Computed values

AuSnBi in F4̄3m by r²SCAN+SOC (remark: doubtful) -> density of electronic states g(E) within roughly 0.2 eV on either side of the Fermi level 0.363 states/eV per atom
PtV2Se6 in C2/m, sheet, 1 layer by HSE06+D3(BJ) -> density of electronic states g(E) within roughly 0.2 eV on either side of the Fermi level 0.120 states/eV per atom, spin polarization near the Fermi level 13.94 %, largest single-site spin moment (m_max) 1.490 Bohr magnetons
PdIn in P2₁3, (001) surface, 7.8 Å thick layer by TM (remark: doubtful) -> density of electronic states g(E) within roughly 0.2 eV on either side of the Fermi level 0.327 states/eV per atom
Ir2ZnAl, (110) film, about 13 Å thick by vdW-DF-C09 (remark: doubtful) -> density of electronic states g(E) within roughly 0.2 eV on either side of the Fermi level 0.542 states/eV per atom
W₄Ni₃ in Cm by r²SCAN -> density of electronic states g(E) within roughly 0.2 eV on either side of the Fermi level 0.860 states/eV per atom
PtTe₅ in P2/m, (100) surface, 20.4 Å thick layer by LDA -> density of electronic states g(E) within roughly 0.2 eV on either side of the Fermi level 0.475 states/eV per atom
VW₃N₄ in Imm2, (100) surface, 7.1 Å thick layer by r²SCAN+SOC -> density of electronic states g(E) within roughly 0.2 eV on either side of the Fermi level 0.434 states/eV per atom
SrPdGa2 in R-3m, (11-20) surface, 10.8 Å film by LDA -> density of electronic states g(E) within roughly 0.2 eV on either side of the Fermi level 0.744 states/eV per atom